compound; symmetry; case; functional; remark; γ_surf [J/m2]
PdSe2O5; #15; (1 0 0) face; r2SCAN+rVV10; -; 0.22
YBa2LiH4O2; #139; (1 1 2) face; r²SCAN; -; 0.49
InPtMg; #216; (1 1 0) face; r²SCAN; -; 0.99
TiLaN2; #129; (1 0 1) face; PBEsol; -; 1.30
Sb(N3)3; R-3; (10-17) surface; r2SCAN+rVV10; -; 0.17
MnCoB2; Amm2; (110) surface; r²SCAN; -; 2.09
double perovskite TaInSr2O6; -; (1 0 -1) face; r²SCAN; -; 1.35
InHg2LiTe4; #121; (1 0 5) face; r2SCAN+rVV10; perhaps lowered by a distortion; 0.37
ZnAg2SiS4; #82; (1 2 3) face; r2SCAN+rVV10; -; 0.69
Sn2Zr; #180; (10-10) face; r²SCAN; -; 1.17
CaBa2B2N4; #166; (11-20) face; r²SCAN; -; 1.79
Hf7AsO16; #1; (0 1 1) face; r²SCAN; -; 1.14
CuPd3; #164; (02-21) face; r²SCAN; -; 1.53
Y2Zn; Pnma; (101) surface; r²SCAN; -; 1.21
CuLu2NaSe4; #10; (0 0 1) face; r2SCAN+rVV10; -; 0.42
Ca5Al6V4O24; I4122; (100) surface; r²SCAN; -; 2.10
Al5Fe2; #194; (0001) face; r²SCAN; -; 1.51
Sn5Pt3Pb4O24; #3; (2 0 1) face; r²SCAN; -; 1.14
GeSi3; #51; (0 0 1) face; r2SCAN+rVV10; -; 1.30
GeOs4Te7; #146; (12-32) face; r²SCAN; -; 1.01
RbBe2BO3F2; #155; (10-17) face; r²SCAN; -; 0.55
Ba5SrMg2Si4O16; C2/m; (310) surface; r²SCAN; -; 0.84
Pd2Cu; I4/mmm; (001) surface; r²SCAN; -; 1.70
Na3SbS4; C2; (001) surface; LDA; perhaps lowered by a distortion; 0.40
In6Au4K; #187; (10-11) face; r²SCAN; -; 0.60
PbSb2O6-type SrSb2O6; P-31m; (10-11) surface; r²SCAN; -; 0.99
Au3AgPt2; #63; (0 0 1) face; r2SCAN+rVV10; -; 1.44
InTlTeO6; #150; (01-11) face; r2SCAN+rVV10; may be polar; 1.35
Ir2Co5; #12; (2 0 -1) face; r²SCAN; -; 2.42
Mo6LiNa3Se8; #2; (0 0 1) face; r²SCAN; -; 0.33
HfRb2O3; #63; (1 1 0) face; r²SCAN; -; 0.39
BiSn2Ba; #166; (10-11) face; r2SCAN+rVV10; -; 0.52